{"compound": "orthorhombic Y3ZnC", "space_group": "Pnma, #62", "method": "r²SCAN", "stiffness matrix element C11 [GPa]": 138, "stiffness matrix element C12 [GPa]": 47.0, "stiffness matrix element C13 [GPa]": 47.8, "stiffness matrix element C22 [GPa]": 124, "stiffness matrix element C23 [GPa]": 58.1, "stiffness matrix element C33 [GPa]": 116}
{"compound": "La3Au2Zn3", "space_group": "Cmcm", "method": "r²SCAN", "E_f [eV/atom]": -0.61}
{"compound": "LuSeBr", "space_group": "Pmmn", "method": "r2SCAN+rVV10", "density of states effective mass of holes [m₀]": 1.6, "hole effective density of states (Nv) at 300 K [per cm³]": 4.9e+19, "energy separation ΔE to the next valence band [eV]": 0.11}
{"compound": "AuZr2S4", "space_group": "Fd-3m", "method": "r²SCAN", "real relative permittivity (n² − k²) at 633 nm": 13, "imaginary part of the dielectric constant at a wavelength of 633 nm": 7.2}
{"compound": "monoclinic Cs2Tl3NpO6", "space_group": "C2/m, #12", "method": "r²SCAN", "5p orbital population per Cs atom (occupied states)": 5.9, "band center ε_5p − E_VBM of occupied Cs states [eV]": -7.54, "6s orbital population per Tl atom (occupied states)": 1.7, "band center ε_6s − E_VBM of occupied Tl states [eV]": -3.64, "6p orbital population per Tl atom (occupied states)": 0.7, "band center ε_6p − E_VBM of occupied Tl states [eV]": -2.36}
{"compound": "cubic CaLaCuAl", "space_group": "F-43m, #216", "method": "r²SCAN", "volume-normalized absorption cross section of a small nanosphere in water (400–700 nm) [μm²/μm³]": 23, "volume-normalized absorption cross section of a small nanosphere in water (700–1350 nm) [μm²/μm³]": 7.5}
{"compound": "monoclinic Sr3UO2(TeO3)4", "space_group": "C2/c, #15", "method": "r²SCAN", "modulus of elasticity in shear [GPa]": 22.8, "elastic modulus (E) [GPa]": 55.7, "negative ratio of transverse to axial strain": 0.22, "ρ_calc [g/cm3]": 5.30, "B [GPa]": 29.4, "universal anisotropy": 0.94}
{"compound": "monoclinic Sc3HfTi2N6", "space_group": "C2/m, #12", "method": "r²SCAN", "ħω_p (intraband, unscreened) [eV]": 5.56, "lowest of the three principal unscreened plasma energies [eV]": 5.50, "lowest volume plasmon energy Ep [eV]": 2.07, "transparency window width above the plasmon energy [eV]": 0.00, "plasmonic figure of merit −ε′/ε″ at 633 nm": 0.71, "total solar absorptance of an opaque surface [%]": 43}
{"compound": "orthorhombic NbVNi6", "space_group": "Pmm2, #25", "method": "r²SCAN", "K0 [GPa]": 234}
{"compound": "Zr5Mn4Pt", "space_group": "P4/mmm", "method": "r²SCAN", "cell volume per atom [Å3/atom]": 18.8}
{"compound": "cubic ordered Cu2In0.5Ga0.5", "space_group": "F-43m, #216", "method": "r²SCAN", "real relative permittivity (n² − k²) at 633 nm": -16, "imaginary part of the dielectric constant at a wavelength of 633 nm": 17}
{"compound": "tetragonal CaPd2Zn2", "space_group": "I4/mmm, #139", "method": "r²SCAN", "reflectance at 450 nm [%]": 53, "reflectance at 550 nm [%]": 67, "reflectance at 633 nm [%]": 70, "reflectance at 650 nm [%]": 71}
{"compound": "orthorhombic Zr2Fe2Al", "space_group": "Cmmm, #65", "method": "r²SCAN", "ħω_p (intraband, unscreened) [eV]": 3.97, "lowest of the three principal unscreened plasma energies [eV]": 2.73, "lowest volume plasmon energy Ep [eV]": 15.63, "total solar absorptance of an opaque surface [%]": 42, "visible light transmittance of a 10 nm film [%]": 17, "hyperbolic bandwidth [eV]": 0.00}
{"compound": "monoclinic La12Co5Ga", "space_group": "C2/m, #12", "method": "r²SCAN", "maximum spin moment within an atomic sphere [Bohr magnetons]": 1.53}
{"compound": "orthorhombic Y5Fe2Te2", "space_group": "Cmcm, #63", "method": "r2SCAN+rVV10", "magnitude of ms(Fe) with SOC [Bohr magnetons]": 2.32}
{"compound": "tetragonal Li2RaP2", "space_group": "I4/mmm, #139", "method": "r²SCAN", "mh (∥ ab) [m₀]": 1.2, "effective hole mass along the crystallographic c axis [m₀]": 0.34}
{"compound": "orthorhombic LaCo2SbN", "space_group": "Cmcm, #63", "method": "r²SCAN", "modulus of elasticity in shear [GPa]": 61.2, "elastic modulus (E) [GPa]": 157, "negative ratio of transverse to axial strain": 0.28, "ρ_calc [g/cm3]": 8.01, "B [GPa]": 117, "universal anisotropy": 0.33}
{"compound": "orthorhombic Ti3MoAu", "space_group": "Cmcm, #63", "method": "r²SCAN", "hyperbolic bandwidth [eV]": 0.00, "average interband contribution to Im(ε) in the 800–2500 nm range": 55}
{"compound": "monoclinic LiBa2AlS4", "space_group": "P21/m, #11", "method": "r2SCAN+rVV10", "unsigned quadrupole coupling constant (QCC) of Al [MHz]": 1.61, "Al NQR frequency ν_NQR (highest line) [MHz]": 0.459}
{"compound": "monoclinic TlHgAuTe2", "space_group": "P2/c, #13", "method": "r2SCAN+rVV10", "reflectance at 450 nm [%]": 42, "reflectance at 550 nm [%]": 40, "reflectance at 633 nm [%]": 41, "reflectance at 650 nm [%]": 42}
{"compound": "Ag3PdBr2Cl6", "space_group": "C2/m", "method": "r²SCAN", "Pd–Cl nearest-neighbor distance [Å]": 2.33, "Ag–Br nearest-neighbor distance [Å]": 2.62}
{"compound": "monoclinic Pt3Ga5Si", "space_group": "C2/c, #15", "method": "r²SCAN", "stiffness matrix element C44 [GPa]": 26.7, "stiffness matrix element C55 [GPa]": 20.3, "stiffness matrix element C66 [GPa]": 34.1, "stiffness matrix element C15 [GPa]": 3.8, "stiffness matrix element C25 [GPa]": -0.8, "stiffness matrix element C35 [GPa]": -6.1}
{"compound": "francisite-type BiCu3O2(SeO3)2I", "method": "r2SCAN+rVV10", "total magnetic moment per atom [μB per atom]": 0.20}
{"compound": "orthorhombic PdCuAl3", "space_group": "Cmc21, #36", "method": "r²SCAN", "real relative permittivity (n² − k²) at 633 nm": -2.0, "imaginary part of the dielectric constant at a wavelength of 633 nm": 34}